Simulation summary

Formula  Symmetry  System  Method  Result
SrMg₂Ni₉  P4/mbm, #127  -  r2SCAN meta-GGA  mass density 6.82 g cm⁻³; signed distance to the hull of all other phases (positive above) 12 meV/atom; cohesive energy (E_coh) 4.01 eV per atom; electronic DOS g(EF) 0.53 per eV per atom
Fe2Ni3Al  P4/mmm  -  r2SCAN meta-GGA  modulus of rigidity 83 GPa; E-modulus 217 GPa
Li17Zr9N17  P3m1  -  r2SCAN meta-GGA  B0 134 GPa
NaSc₃₆As₃₂Te₈  P3m1, #156  -  r2SCAN+rVV10  cell volume per atom 22.4 Å³/atom
BiCo₃C₉O₉  P6₃mc, #186  scheme: MBD-FI, parts: molecules  HSE06+MBD-FI (on r2SCAN+rVV10's structures)  lattice energy in HSE06+MBD-FI 108.0 kJ/mol
Zr₃Ru₄Bi  Im-3m, #229  (110) surface plane  RPBE  DFT-RPBE adsorption energy Ead of molecularly adsorbed N₂ -0.67 eV
La₆UN₈  Fm-3m, #225  -  r2SCAN meta-GGA  total magnetic moment per atom 0.00 μB/atom
Cs8Mg32Sb3As21  P4mm  -  HSE06 hybrid DFT  computed bandgap 1.77 eV